crystal; symmetry; functional; result
TlPbBr3; Pm-3m, no. 221; r2SCAN; computed band gap 1.9 eV
Ga3Al2PSb4; R3m; MACE-MPA-0 (machine-learned potential); energy of formation -0.2 eV per atom
MnIn12; Im-3, no. 204; MS-PBEl; "density of states within about 0.4 eV of the Fermi level 0.481 states/eV per atom; spin polarisation near the Fermi level -16.37 %; largest spin moment on one atom 4.044 μB"
ScMo2AlIn3; Cm, no. 8; PBEsol; "density of states within about 0.4 eV of the Fermi level 0.565 states/eV per atom; shear modulus (Hill average) 62.45 GPa; Young's modulus (Hill average) 160.4 GPa; highest zone-centre vibration of the computed cell 324.1 cm⁻¹; energy relative to the Fmm2 order 1.753 meV/atom; Poisson's ratio (Hill average) 0.284"